Computed values

According to r²SCAN+rVV10, the reaction [C5H14NSi]* + HfCp(NMe2)3 → NMe2* + [C5H14NSi]Hf(C5H5)(NMe2)2* (HfCp(NMe2)3 = (cyclopentadienyl)tris(dimethylamido)hafnium) at a full inhibitor layer of (dimethylamino)trimethylsilane (bound by SiMe3(NMe2) → SiC5H14N* + ½ H2; 1.9 per nm²) on bare Ru(0001) slab (slab cell with a surface area of 1.57 nm²) (remark: not checked against measurements; from a constrained structure, not a true saddle) has a transition-state energy (relative to the separated reactants) of 2.40 eV and an activation barrier (from the adsorbed state) of 2.66 eV. According to rev-vdW-DF2//r²SCAN+rVV10, the reaction Ru(chd)(CO)3 → RuC9H8O3(NH2)* (in which the surface's Si-N bond parts, with what it took from the surface in brackets; Ru(chd)(CO)3 = tricarbonyl(1,3-cyclohexadiene)ruthenium) at a full inhibitor layer of acetic acid (bound by AcOH + NH2* → C2H3O2* + NH3; 4.3 per nm²), less one molecule per cell, on amorphous Si$_{3}$N$_{4}$ with 4.3×10¹⁴ cm⁻² NH$_{2}$ and 4.3×10¹⁴ cm⁻² NH (slab cell with a surface area of 1.16 nm²) (remark: not checked against measurements; its edge-sharing tetrahedra may be unusually reactive; one patch of a glass that a learned potential made; the slab has a lower form) has a transition-state energy (relative to the separated reactants) of 0.72 eV, an activation barrier (from the adsorbed state) of 1.37 eV, a shift of the transition-state energy by the inhibitor (inhibited less uninhibited surface, each at its best site) of -0.22 eV and a reaction energy (from the separated reactants to the adsorbed products) of -0.64 eV. According to r²SCAN+rVV10, the reaction Ru(tmm)(CO)3 → Ru(tmm)(CO)2* + CO* (Ru(tmm)(CO)3 = tricarbonyl(trimethylenemethane)ruthenium) at a full inhibitor layer of trichloro(propyl)silane (bound by Si(nPr)Cl3 → SiC3H7Cl2* + Cl*; 2.0 per nm²) on bare Cu(111) slab (slab cell with a surface area of 1.48 nm²) (remark: not checked against measurements; a spectator ligand has slipped on or left its metal; the inhibitors move aside, over an unknown barrier) has a transition-state energy (relative to the separated reactants) of 1.42 eV, an activation barrier (from the adsorbed state) of 1.98 eV, a shift of the transition-state energy by the inhibitor (inhibited less uninhibited surface, each at its best site) of 2.17 eV and a reaction energy (from the separated reactants to the adsorbed products) of 1.38 eV. At the optB88-vdW//r²SCAN+rVV10 level, the reaction [C4H9S]* + Mo(C6H6)2 → [C4H9S]Mo(C6H6)* + C6H6 at a full inhibitor layer of butanethiol (bound by BuSH → C4H9S* + ½ H2; 5.6 per nm²), less one molecule per cell, on clean TiN (100) facet (slab cell with a surface area of 1.78 nm²) (remark: not checked against measurements; a structure isn't fully relaxed; from a constrained structure, not a true saddle; the reference layer relaxed to a lower form) shows a transition-state energy (relative to the separated reactants) of 2.75 eV. At the rev-vdW-DF2 on r²SCAN+rVV10 geometries level, the reaction Si-O + H2 → Si-H + H-O of one molecule with one Si-O bond in fluorinated silicate glass (SiOF) containing 7 at.% F (Si$_{36}$F$_{8}$O$_{68}$ cell) (for one representative 1.62 Å Si–O bond, attacked Si coordinated by 4 O, leaving O by 2 Si, Si–O–Si angle 142°) (remark: barely checked against measurements; the glass is a bond-switching model; probably about 0.2 eV too low, to judge by coupled cluster on molecules) shows a transition-state energy (relative to the free gas and the empty glass) of 2.56 eV and an activation barrier (from the molecule's lowest state beside the bond) of 2.71 eV. At the r²SCAN+rVV10 level, the reaction O-H* + Ru(EtCp)(dmpd) → O-Ru(EtCp)* + Hdmpd (Ru(EtCp)(dmpd) = (2,4-dimethylpentadienyl)(ethylcyclopentadienyl)ruthenium) at a full inhibitor layer of trimethoxy(propyl)silane (bound by Si(nPr)(OMe)3 + H* → SiC5H13O2* + CH4O; 2.8 per nm²) on amorphous SiO2 with 4.1 OH per nm² (1.45 nm² cell) (remark: not checked against measurements; from a constrained structure, not a true saddle; one patch of a glass that a learned potential made; the slab has a lower form) shows a transition-state energy (relative to the separated reactants) of 3.44 eV, an activation barrier (from the adsorbed state) of 4.09 eV and a shift of the transition-state energy by the inhibitor (inhibited less uninhibited surface, each at its best site) of 4.00 eV. According to rev-vdW-DF2//r²SCAN+rVV10, the reaction HfCp(NMe2)3 → Hf(C5H5)(NMe2)2* + NMe2* (HfCp(NMe2)3 = (cyclopentadienyl)tris(dimethylamido)hafnium) at a full inhibitor layer of ethanethiol (bound by EtSH → C2H5S* + ½ H2; 6.1 per nm²), less one molecule per cell, on bare W(110) slab (slab cell with a surface area of 1.48 nm²) (remark: not checked against measurements; from a constrained structure, not a true saddle; the inhibitors move aside, over an unknown barrier) has a transition-state energy (relative to the separated reactants) of 3.07 eV, an activation barrier (from the adsorbed state) of 3.41 eV and a shift of the transition-state energy by the inhibitor (inhibited less uninhibited surface, each at its best site) of 5.45 eV. At the optB88-vdW//r²SCAN+rVV10 level, the reaction O-H* + MoCl5 → O-MoCl4* + HCl at a full inhibitor layer of bis(dimethylamino)dimethylsilane (bound by SiMe2(NMe2)2 + 2 H* → SiC4H13N* + C2H7N; 2.0 per nm²), less one molecule per cell, on amorphous WO3 with 4.1 OH per nm² (a model of tungsten's native oxide) (1.46 nm² cell) (remark: not checked against measurements; a structure isn't fully relaxed; from a constrained structure, not a true saddle; one patch of a glass that a learned potential made) shows a transition-state energy (relative to the separated reactants) of -1.47 eV, an activation barrier (from the adsorbed state) of 0.42 eV and a shift of the transition-state energy by the inhibitor (inhibited less uninhibited surface, each at its best site) of -1.09 eV.